Simulation summary

According to DD-r²SCANH with spin-orbit coupling, KAg<sub>2</sub>TaSe<sub>4</sub> (Ama2) has an energy by which the lowest direct gap exceeds the band gap with the DD-r2SCANH functional of 0.02 eV.

At the an independent-particle absorption spectrum (r²SCAN, shifted to HSE06's gap) level, LaCuCdP<sub>2</sub> (P3m1) (gap: HSE06, wavelength: 589, thickness: 500) shows a computed blueshift of the optical absorption onset from the electronic band gap of 0.99 eV, a spread of the absorption onset energy E<sub>onset</sub> between polarisations of 0.02 eV, an α(589 nm) of 27.55 per μm, a theoretical maximum solar cell efficiency for a film 500 nm thick of 8.1 %, a real part of the complex refractive index at 589 nm of 4.76 and a birefringence at a wavelength of 589 nm of 0.313.

At the r²SCAN+rVV10 level, K<sub>4</sub>BeAs<sub>2</sub> (R-3m) shows a formation energy from the elements of -0.6 eV atom⁻¹.

At the r²SCAN+rVV10 level, Tl2BeSiTe4 (I-42m) shows a D<sub>calc</sub> of 6.79 g/cm³, a formation energy with respect to competing phases of 10 meV atom⁻¹ and a cohesion energy of 3.23 eV atom⁻¹.

At the r²SCAN+rVV10 level, K<sub>2</sub>CuTaSe<sub>4</sub> (Fddd) shows a B<sub>0</sub> of 23 GPa.

At the HSE level, Ba<sub>3</sub>ZnNb<sub>2</sub>O<sub>9</sub> (barium zinc niobium oxide) (P-3m1) shows a computed min. direct gap of 4.57 eV and a bandgap calculated with spin–orbit coupling (SOC) of 4.33 eV.

According to PBEsol, at 300 K with vibrations, L21 ScNi<sub>2</sub>Al has a V(300 K) from PBEsol including phonons of 13.55 Å3/atom.

At the HSE level, Sc2O3 (R-3c) shows a computed band gap of 6.0 eV. Experimentally, Sc2O3 (cubic, Ia-3) has a band gap of 6.0 eV.

According to GGA-PBE, Nb<sub>4</sub>FeSi (P4/mcc) has a D<sub>calc</sub> of 7.80 g/cm³, a formation energy with respect to competing phases of 41 meV atom⁻¹, a cohesion energy of 6.55 eV atom⁻¹ and a density of states at the Fermi level of 1.08 per eV per atom.

At the r²SCAN with the coupling to phonons level, WH2 (Fm-3m) shows an electronic heat capacity coefficient γ<sub>el</sub> (r2SCAN functional) of 4.86 mJ/(mol K²).

According to r²SCAN+rVV10, the (331) surface of half-Heusler ScPtSb (F-43m) (remark: may be polar) has a surface energy of 1.7 J m⁻².

At the r²SCAN+D4, averaged at 300 K level, ScOI (scandium oxyiodide) (C2/m) shows an average hole effective mass of 0.79 mₑ.

According to r²SCAN, FeAs<sub>2</sub> (iron diarsenide) (I4/mcm) has a largest atomic magnetic moment of 2.84 μ_B, a magnetisation μ<sub>0M</sub> of 0.67 T, a magnitude of the spin polarisation P at the Fermi energy of 16 % and an energy advantage of parallel spin alignment over the best alternative arrangement of 57 meV per magnetic atom.

According to r²SCAN, cubic lithium zinc antimonide has a formation energy from the elements of -0.5 eV atom⁻¹.

According to PBEsol, at 300 K with vibrations, AsTe (Fm-3m) has a V(300 K) from PBEsol including phonons of 25.43 Å3/atom.

According to r²SCAN, scheelite-type lead molybdenum oxide has an electron DOS mass of 4.66 mₑ, a m*<sub>e</sub> along the lightest axis of 0.80 mₑ, a maximum directional electron effective mass of 18.15 mₑ, an energy of the next band above the CBM at the same k-point, relative to the CBM of 0.63 eV, a hole DOS mass of 4.59 mₑ and an effective hole mass m<sub>h</sub>* along the direction of smallest mass of 1.22 mₑ.